Computed values

## Ce2SeH4 (R-3m, No. 166)
r²SCAN results
calculated band gap: 0.00 eV

## PbMg3SrN4 (P1, No. 1), Cm order with 46% unlike pairs
HSE results
remark: doubtful: a label or description may not fit the structure that was computed
calculated band gap: 1.46 eV

## PtPdSi2 (P4mm, No. 99), +1% uniaxial strain along [100], other dimensions held
HSE results
calculated band gap: 0.00 eV

## HgMgBeSe3 (Cm, No. 8)
HSE results
calculated band gap: 2.14 eV

## Cu2CdGeSe4 (C2)
BEEF-vdW results
calculated band gap: 0.00 eV
experimental value: Cu2CdGeSe4 (stannite, I-42m): band gap 1.29 eV (300 K, indirect)

## In2Sc3Y3N8 (P2/m, No. 10)
HSE results
calculated band gap: 1.84 eV

## In2Ga2SSe3 (Pm)
N12-SX results
calculated band gap: 1.68 eV

## Ba2KO6I (R-3, No. 148), +0.8% uniaxial strain along [11-20]
HSE12s results
remark: doubtful: the cells may differ in a second way, such as a distortion that only some of them made, so their differences needn't come from the stated change
calculated band gap: 5.14 eV